Calculations on a surface Hf atom (bonded to 4 O and 2 F, and to O of the adsorbate; 1.1 Å below the adsorbate-free surface's top heavy atom; one of 2 alike) beside intact adsorbed Mo(CO)6 on F-terminated monoclinic HfO2(001) (7.6 bridging F/nm²) (adsorbed at an areal density of 0.95/nm²) with r2SCAN ΔSCF on r2SCAN+rVV10 geometries (remark: its lab check passed, but had no case like this; one of several forms of this termination; the surface is metastable, as it has a lower form; less sure for a transition metal in a compound) yield a Hf 4f7/2 binding energy shift relative to the substrate peak of 0.14 eV, an initial-state contribution to the Hf 4f7/2 core-level shift relative to the substrate peak of -0.09 eV and a Hf 4f7/2 XPS shift due to final-state effects, measured from the substrate's own peak of 0.23 eV.